Task: estimate the r2SCAN+rVV10 result for GaPoBr in P21/c.
Answer: shortest Ga–Br bond length 2.37 Å and shortest Ga–Po bond length 2.72 Å

Task: estimate the r2SCAN+U result for CuNi₂O₈P₂ in No. 14.
Answer: shortest P–O bond length 1.52 Å, shortest Cu–O bond length 1.94 Å and shortest Ni–O bond length 2.02 Å

Q: What does r2SCAN+U+rVV10 give for Cl₆MnPt in No. 5?
A: The shortest Pt–Cl bond length is 2.33 Å and the shortest Mn–Cl bond length is 2.51 Å.

Task: estimate the r²SCAN result for C₂ClLa₂ in No. 15.
Answer: nearest-neighbour spacing d(C–C) 1.36 Å, shortest La–C bond length 2.40 Å and shortest La–Cl bond length 3.18 Å

Q: What does r2SCAN+U give for monoclinic Ba₂CoO₇Si₂?
A: The shortest Si–O bond length is 1.61 Å, the shortest Co–O bond length is 1.97 Å and the shortest Ba–O bond length is 2.70 Å.

Q: What does r2SCAN+rVV10 give for ordered HgTe₀.₅Se₀.₅ in No. 122?
A: The shortest Hg–Se bond length is 2.67 Å and the shortest Hg–Te bond length is 2.82 Å.

Task: estimate the r2SCAN+rVV10 result for Bi₂GeTe₄ in No. 166.
Answer: shortest Ge–Te bond length 3.00 Å and shortest Bi–Te bond length 3.05 Å

Q: What does r²SCAN give for Bi₃O₇Sb in No. 2?
A: The shortest Sb–O bond length is 1.96 Å and the shortest Bi–O bond length is 2.13 Å.